First-principles data

Calculations on the aqueous cleavage of the Ga-Sb bond of Ga(OH)2(H2O)-SbH2 (a cluster model of GaSb) by HBr (3 further explicit waters, etchant at 1 mol/L, its parts already together, direct path with no adduct) with ωB97M-V/SMD//B3LYP-D4 (remark: this method missed its lab check; a lower path may exist; the metal has fewer neighbors than in many solids, so may react far more easily than its film; the metal may hold too few waters; ωB97M-V's barriers on metals are below measured ones) yield a gas-phase electronic part of the Gibbs energy barrier at 25 °C of 106.4 kJ/mol, a continuum solvation part of the Gibbs energy barrier at 25 °C of 13.6 kJ/mol, a zero-point part of the Gibbs energy barrier at 25 °C of -23.2 kJ/mol, a thermal enthalpy part of the Gibbs energy barrier at 25 °C of 2.6 kJ/mol and an entropic (-TΔS) part of the Gibbs energy barrier at 25 °C of -4.8 kJ/mol.
Calculations on the oxidation of the Si–Si bond in the silicon cluster model SiF$_{3}$-Si(SiH$_{3}$)$_{3}$ by HO$_{2}$⁻ in aqueous solution (3 further explicit waters, etchant at 1 mol/L, multistep oxidation) with ωB97M-V/SMD//B3LYP-D4 (remark: this method missed its lab check) yield a gas-phase electronic part of the Gibbs energy barrier at 25 °C of 8.8 kJ/mol, a continuum solvation part of the Gibbs energy barrier at 25 °C of 36.6 kJ/mol, a zero-point part of the Gibbs energy barrier at 25 °C of -7.3 kJ/mol, a thermal enthalpy part of the Gibbs energy barrier at 25 °C of 1.1 kJ/mol and an entropic (-TΔS) part of the Gibbs energy barrier at 25 °C of -3.4 kJ/mol.
Calculations on the aqueous oxidation of the Si-Si bond of SiH2-Si on an edge of a ten-atom cage cut from silicon and capped with H, as on a (100) face (a cluster model of silicon) by H2O2 (3 further explicit waters, etchant at 1 mol/L, multistep oxidation) with ωB97M-V/SMD//B3LYP-D4 (remark: this method missed its lab check; a lower path may exist) yield a gas-phase electronic part of the Gibbs energy barrier at 25 °C of 65.0 kJ/mol, a continuum solvation part of the Gibbs energy barrier at 25 °C of 10.4 kJ/mol, a zero-point part of the Gibbs energy barrier at 25 °C of -1.3 kJ/mol, a thermal enthalpy part of the Gibbs energy barrier at 25 °C of 0.2 kJ/mol and an entropic (-TΔS) part of the Gibbs energy barrier at 25 °C of 54.9 kJ/mol.
Calculations on the reaction of [BF$_{3}$-OH]⁻ with HF in water that breaks the B-O bond of the anion (3 further explicit waters, etchant at 1 mol/L, direct path with no adduct) with ωB97M-V/SMD//B3LYP-D4 (remark: this method missed its lab check) yield a gas-phase electronic part of the Gibbs energy barrier at 25 °C of 67.0 kJ/mol, a continuum solvation part of the Gibbs energy barrier at 25 °C of 12.5 kJ/mol, a zero-point part of the Gibbs energy barrier at 25 °C of -4.6 kJ/mol, a thermal enthalpy part of the Gibbs energy barrier at 25 °C of 11.2 kJ/mol and an entropic (-TΔS) part of the Gibbs energy barrier at 25 °C of 20.6 kJ/mol.
Calculations on the aqueous oxidation of the Si-Si bond of Si(SiH3)2(OH)-SiH3 (a cluster model of silicon) by H2O2 with H3O⁺ (3 further explicit waters, etchant at 1 mol/L, its parts already together, one-step oxidation) with ωB97M-V/SMD//B3LYP-D4 (remark: this method missed its lab check) yield a gas-phase electronic part of the Gibbs energy barrier at 25 °C of -1.3 kJ/mol, a continuum solvation part of the Gibbs energy barrier at 25 °C of 70.5 kJ/mol, a zero-point part of the Gibbs energy barrier at 25 °C of -3.0 kJ/mol, a thermal enthalpy part of the Gibbs energy barrier at 25 °C of 1.2 kJ/mol and an entropic (-TΔS) part of the Gibbs energy barrier at 25 °C of 51.1 kJ/mol.
Calculations on the aqueous cleavage of the Si-O bond of Si(CH=CH2)(OH)2-OSiH3 (a cluster model of a low-k film or a silane's monolayer) by HF with H3O⁺ (3 further explicit waters, etchant at 1 mol/L, its parts already together, associative path) with ωB97M-V/SMD//B3LYP-D4 (remark: this method missed its lab check) yield a gas-phase electronic part of the Gibbs energy barrier at 25 °C of -2.7 kJ/mol, a continuum solvation part of the Gibbs energy barrier at 25 °C of -13.1 kJ/mol, a zero-point part of the Gibbs energy barrier at 25 °C of 18.6 kJ/mol, a thermal enthalpy part of the Gibbs energy barrier at 25 °C of -2.7 kJ/mol and an entropic (-TΔS) part of the Gibbs energy barrier at 25 °C of 61.3 kJ/mol.
With ωB97M-V/SMD//B3LYP-D4, we obtain for aqueous Si–N bond cleavage in Si(NH$_{2}$)$_{3}$-N(SiH$_{3}$)$_{2}$ (Si3N4 cluster model) by H2O with the assistance of H$_{2}$SO$_{4}$ (3 further explicit waters, etchant at 1 mol/L, its parts already together, associative path) (remark: this method missed its lab check; probably overstates the barrier, as another protonated group would leave first; ωB97M-V's Si-N barriers are far below those from measured etch rates) a gas-phase electronic part of the Gibbs energy barrier at 25 °C of 181.1 kJ/mol, a continuum solvation part of the Gibbs energy barrier at 25 °C of -81.2 kJ/mol, a zero-point part of the Gibbs energy barrier at 25 °C of -10.6 kJ/mol, a thermal enthalpy part of the Gibbs energy barrier at 25 °C of -1.9 kJ/mol and an entropic (-TΔS) part of the Gibbs energy barrier at 25 °C of 1.9 kJ/mol.
Calculations on Si–O bond cleavage in Si(OSiH$_{3}$)(OH)$_{2}$-OSiH$_{3}$ (a cluster model of SiO$_{2}$) by HF in aqueous solution (3 further explicit waters, etchant at 1 mol/L, associative path) with ωB97M-V/SMD//B3LYP-D4 (remark: this method missed its lab check) yield a gas-phase electronic part of the Gibbs energy barrier at 25 °C of 9.6 kJ/mol, a continuum solvation part of the Gibbs energy barrier at 25 °C of -20.2 kJ/mol, a zero-point part of the Gibbs energy barrier at 25 °C of 9.0 kJ/mol, a thermal enthalpy part of the Gibbs energy barrier at 25 °C of -3.2 kJ/mol and an entropic (-TΔS) part of the Gibbs energy barrier at 25 °C of 59.9 kJ/mol.